First-principles data

1. PtSnTe$_3$S (P3m1): rev-vdW-DF2 DOS within ~0.2 eV of E$_F$ 0.499 states/eV per atom
2. MgGa$_2$Se$_4$ (P$\bar{4}$2m): GGA-PBEsol cell volume per atom 24.8 Å³ per atom
3. antifluorite Li$_2$O, +2.4% biaxial strain in the (110) plane: GGA-PBEsol strain energy per atom 5.276 meV per atom, mean in-plane stress σ$_∥$ (positive = tensile) 4.212 GPa
4. CuIn$_2$PS$_2$ (I$\bar{4}$m2): PET-OMat-S (machine-learned potential) bulk modulus B 62 GPa